Simulation summary

r2SCAN meta-GGA predicts that B_Si at the Σ5 (310)[001] STGB in diamond-cubic Si (substituting for Si 3.6 Å from the boundary plane, charge 0, one solute atom per 0.94 nm²) (remark: not checked against measurements; a carrier is delocalized, so it depends on the cell's size) has a dopant or impurity segregation energy, bulk Si substitutional site as zero (negative if trapped) of 0.07 eV.